Calculated properties

formula; space group; system; method; result
AlB2-type YB2; P6/mmm; -3% uniaxial strain along [11-20], other dimensions held; DFT-PBEsol; "density of states within about 0.2 eV of the Fermi level 0.351 states/eV per atom; mean Fermi velocity 5.839 10⁵ m/s; energy relative to the unstrained cell 13.77 meV/atom; uniaxial stress, positive in tension -12.52 GPa"
lanthanum titanium trioxide; Pm-3m, #221; on the lattice of LaCoO3; DFT (r2SCAN); density of states within about 0.2 eV of the Fermi level 0.356 states/eV per atom
copper dialuminide; I4/mmm, #139; on the lattice of RuAl2; WC; "density of states within about 0.2 eV of the Fermi level 0.394 states/eV per atom; mean Fermi velocity 10.40 10⁵ m/s"
TiTaVSi6; P2; -3% biaxial strain in the (001) plane, other dimensions held; DFT-PBE; "density of states within about 0.2 eV of the Fermi level 0.271 states/eV per atom; energy relative to the unstrained cell 38.10 meV/atom; mean in-plane stress, positive in tension -15.82 GPa"